Calculated properties

## Ca₂TiO₄ (#70), Caᵢ[0], 28 atoms/cell
HSE06 results
largest displacement of a host atom: 0.536 Å

## TaSn₂SSe₅ (#8), Fᵢ[0], 27 atoms/cell
r²SCAN+D3(BJ) results
largest displacement of a host atom: 1.752 Å

## TaCl₃Br (#71), Brᵢ[0], 30 atoms/cell
r²SCAN+D3(BJ) results
largest displacement of a host atom: 1.841 Å

## Fr₃As (#194), Hᵢ[0], 24 atoms/cell
r2SCAN results
largest displacement of a host atom: 0.236 Å

## La₂Pt₂Pd₄B (#139), Nᵢ[0], 36 atoms/cell
r2SCAN results
largest displacement of a host atom: 0.420 Å

## CsYCdBr₆ (#149), Liᵢ[0], 27 atoms/cell
r2SCAN results
largest displacement of a host atom: 0.288 Å

## Ca₆LaTe₈ (#139), Hᵢ[0], 30 atoms/cell
r2SCAN results
largest displacement of a host atom: 0.138 Å

## CuMnFe₄O₈ (#216), Liᵢ[0], 28 atoms/cell
r2SCAN results
largest displacement of a host atom: 0.762 Å

## CsMnVCl6 (P312), neutral Cs interstitial, 27-atom cell
r2SCAN results
largest displacement of a host atom: 0.435 Å

## Ti2Ni9Sb (P4/mmm), neutral B interstitial, 48-atom cell
r2SCAN results
largest displacement of a host atom: 0.173 Å

## Sr3GeO (Imma), neutral O interstitial, 30-atom cell
r2SCAN results
largest displacement of a host atom: 0.646 Å

## InGa5Al2N8 (C222), neutral In interstitial, 32-atom cell
r2SCAN results
largest displacement of a host atom: 1.374 Å

## RbCdInCl₆ (#149), Hᵢ[0], 27 atoms/cell
HSE06 results
largest displacement of a host atom: 1.116 Å

## Pd₈In₂Bi (#123), Biᵢ[0], 33 atoms/cell
r2SCAN results
largest displacement of a host atom: 2.660 Å

## Fr₂MoOCl₅ (#107), Clᵢ[0], 36 atoms/cell
r2SCAN results
largest displacement of a host atom: 0.484 Å

## MgCd₂SeTe₂ (#5), Liᵢ[0], 24 atoms/cell
PBEsol results
largest displacement of a host atom: 1.535 Å